Computed values

SrCaPBr in P4/mmm, $\mathrm{Br_{i}}^{0}$, 32-atom cell | DFT (PBEsol) | calculated widest gap in the density of states around E$_F$ 0.344 eV | calculated energy of the lowest unoccupied state relative to the highest occupied state 0.000 eV